First-principles data

trigonal Nb2VZrN4 (P3m1) was studied in DFT-PBEsol, where its average volume per atom equals 10.2 Å3/atom.